Simulation summary

Compound & Case & Functional & Remark & Result \\
\hline
non-polar orthorhombic (Pbcn) Hf0.5Zr0.5O2 with Ti on 12.5% of the cation sites & clamped to the polar phase's (001) plane at -2% biaxial strain, in its own lowest orientation, one quasi-random Hf14Zr14Ti4O64 cell & HSE06 on r²SCAN+rVV10 geometries & not checked against measurements & shift of the highest occupied level from its position in the polar Pca2_1 film, using anion alignment -0.39 eV; conduction-band offset relative to the polar Pca21 film (anion-aligned) 0.04 eV \\
tetragonal HfO2:Sc,P (P42/nmc, 3.12% Sc and 3.12% P relative to all cations) & fully relaxed, single Hf30ScPO64 SQS & DFT (LDA) & not checked against measurements & shortest pseudocubic lattice parameter 5.004 Å; pseudocubic lattice parameter bpc, with apc ≤ bpc ≤ cpc 5.005 Å; length of the longest pseudocubic cell edge 5.085 Å \\
zinc-blende ZnS(110) with one H2S per top-layer Zn, one third dissociated to SH + H & surface Zn atom (bonded to 3 S, and to Cl of the adsorbate; 2.1 Å below the adsorbate-free surface's top heavy atom) beside reacted HfCl4 (turned into Cl4H2HfS (with H2S from the slab, on S and Zn)), coverage 0.82 × 10¹⁴ cm⁻² & PBEsol ΔSCF on r²SCAN+rVV10 geometries & its lab check passed, but had no case like this; the surface is metastable, as it has a lower form; other products may be lower & zinc 2p3/2 core-electron binding energy shift (ΔCEBE) from the same level in the substrate 0.04 eV \\
reaction Rh(cod)(Cp)* → Rh(cyclo[CH2CH2CHCHCH2CHCHCH])(Cp)* + H* on Rh(111) precovered with 7.6 CO per nm² & 1.57 nm² cell, cod: 1,5-cyclooctadiene & RPBE//rev-vdW-DF2 & the barrier may be too high, as the path starts above the reactants' lowest state; any barrier to entering the layer is left out & saddle-point energy with respect to the gaseous reactant 0.81 eV \\